Calculations on orthorhombic TlCuHfSe3 (#63) (temperature: 600, carriers: electrons, doping: 19) with r²SCAN yield a ratio of the best axis's peak power factor with electrons at 600 K by AMSET to the worst axis's at that doping of 30.0, a peak figure of merit with electrons at 600 K for an assumed lattice of 0.65, an electrons' deformation potential of 1.2 eV and an electronic permittivity, as AMSET was given it of 10.8.